F_O in a-InGaZnO4 (cooling rate 270 K/ps) (parent site O, CN = 4: Ga (1.89 Å), Zn (2.04, 2.04, 2.10 Å)) was studied in HSE06 (remark: a learned potential made the glass; not checked against measurements; one site in one model; may include the glass's own relaxation; includes a lasting rearrangement of the glass), where its (+/−) transition level below the conduction band equals -0.67 eV.